DFT results

| Formula | System | Method | Remark | Energy of removal at the most favourable site found, using surface ligands where any are needed [eV] |
|---|---|---|---|---|
| initially clean Ag(111) after adsorption of 27.8 H atoms per nm² | removal of one surface atom as Ag(g), cell area 0.86 nm² | r2SCAN+rVV10 | not checked against measurements; a rebuilt layer, which a real surface needn't reach; an upper bound | 4.00 |
| amorphous HfO2 with 10.0 HCl nm⁻² adsorbed on the clean surface | removal of one surface atom as HfCl4(g), cell area 1.20 nm² | HSE06//r2SCAN+rVV10 | not checked against measurements; a rebuilt layer, which a real surface needn't reach; an upper bound; one patch of a glass that a learned potential made | 1.30 |
| rearranged form of fluorinated α-Al2O3(1-102), with terminal F and bridging F, after adsorbing 6.6 HF per nm² | removal of one surface atom as H2O(g), cell area 1.22 nm² | HSE06//r2SCAN+rVV10 | not checked against measurements; a rebuilt layer, which a real surface needn't reach; an upper bound | 1.81 |
| initially bare Si0.5Ge0.5(100), with buckled dimers (p(2×2)), after adsorbing 6.5 HF per nm² | removal of one surface atom as GeF4(g), 1.23 nm² cell | r2SCAN+rVV10 | not checked against measurements; a rebuilt layer, which a real surface needn't reach; an upper bound; one random arrangement of the alloy | 6.93 |
| originally adsorbate-free Ge(100) with buckled dimer rows in p(2×2) order, with 6.3 I nm⁻² added by adsorption | removal of one surface atom as GeI4(g), cell area 1.28 nm² | RPBE//r2SCAN+rVV10 | not checked against measurements; an upper bound | 1.76 |
| 4H-SiC(000-1) slab whose top C atoms each carry one H, after adsorbing 12.2 H per nm² | removal of one surface atom as SiH3(g), cell area 0.98 nm² | r2SCAN+rVV10 | not checked against measurements; a rebuilt layer, which a real surface needn't reach; an upper bound; on the hexagonally stacked one of this polytype's two terraces | 3.29 |
| Si(111), with one H on each top Si atom, after adsorbing 1.7 HCl per nm² | removal of one surface atom as SiCl2(g), 1.15 nm² cell | RPBE//r2SCAN+rVV10 | not checked against measurements; a rebuilt layer, which a real surface needn't reach; an upper bound | 1.09 |
| initially clean anatase TiO2(001) after adsorption of 7.0 HCl/nm² | removal of one surface atom as TiCl4(g), cell area 1.28 nm² | rev-vdW-DF2//r2SCAN+rVV10 | not checked against measurements; a rebuilt layer, which a real surface needn't reach; an upper bound; the starting surface has a lower form | 2.76 |
| initially clean Nb(110) after adsorption of 6.5 F atoms per nm² | removal of one surface atom as Nb(g), cell area 0.92 nm² | rev-vdW-DF2//r2SCAN+rVV10 | not checked against measurements; an upper bound | 8.54 |
| rearranged form of fluorinated hexagonal La2O3(0001), with F, after adsorbing 6.7 HF per nm² | removal of one surface atom as LaF3(g), 1.20 nm² cell | rev-vdW-DF2//r2SCAN+rVV10 | not checked against measurements; a rebuilt layer, which a real surface needn't reach; an upper bound | 4.80 |
| initially bare tetragonal SrTiO3(001), TiO2-ended, after adsorbing 9.9 HF per nm² | removal of one surface atom as H2O(g), 1.21 nm² cell | r2SCAN+rVV10 | not checked against measurements; a rebuilt layer, which a real surface needn't reach; an upper bound | 0.53 |
| a-Si2N2O bearing 1.7 NH2, 3.4 OH and 3.4 NH nm⁻², after adsorption of 5.1 HF nm⁻² | removal of one surface atom as NH3(g), cell area 1.18 nm² | r2SCAN+rVV10 | not checked against measurements; a rebuilt layer, which a real surface needn't reach; an upper bound; one patch of a glass that a learned potential made; the starting surface has a lower form | 0.66 |